## fivefold site of GaF₃(01-12), reaction Ga(OiPr)* + F* + iPrOH(g) → Ga(OiPr)2* + HF(g) at a top Ga atom (originally bonded to 5 F), 2.01 nm² surface cell
rev-vdW-DF2//r2SCAN+rVV10 results
remark: not checked against measurements; a state may be metastable
ligand-uptake reaction energy: 0.44 eV

## SnF₄ (001), reaction SnH3* + F* + SiH4(g) → SnH4* + SiH3F(g) at a top Sn atom (originally bonded to 6 F), 1.65 nm² surface cell
ωB97M-V//r2SCAN+rVV10 results
remark: not checked against measurements; a state may be metastable
ligand-uptake reaction energy: 0.14 eV

## HfF4(-111), reaction HfH2* + F* + H2(g) → HfH3* + HF(g) at a top Hf atom (originally bonded to 6 F), 1.78 nm² cell
ωB97M-V//r2SCAN+rVV10 results
remark: not checked against measurements
ligand-uptake reaction energy: 1.99 eV

## fluorinated (-111)-oriented slab of monoclinic HfO₂ with 18.3 × 10¹⁴ fluorine atoms per cm², reaction HfBr* + F* + HBr(g) → HfBr2* + HF(g) at a top Hf atom (originally bonded to 6 F; already out on the surface, 6.3 Å from its lattice site), for a reconstructed variant of the surface, lateral cell area 1.31 nm²
ωB97M-V//r2SCAN+rVV10 results
remark: not checked against measurements; the surface has many rebuilt forms, and lower ones may exist; the surface is metastable, as it has a lower form
ligand-uptake reaction energy: 0.25 eV

## SrF₂ (111), reaction Sr* + CO(g) → Sr(CO)* at a top Sr atom (originally bonded to 7 F), 1.29 nm² surface cell
HSE06-D3(BJ)//r2SCAN+rVV10 results
remark: not checked against measurements
ligand-uptake reaction energy: -0.24 eV

## β-ZrF4(100) with one added ZrF4 unit, reaction Zr* + PEt3(g) → Zr(PEt3)* at the added Zr atom (originally bonded to 6 F), 1.54 nm² cell
HSE06-D3(BJ)//r2SCAN+rVV10 results
remark: not checked against measurements; a state may be metastable
ligand-uptake reaction energy: -1.64 eV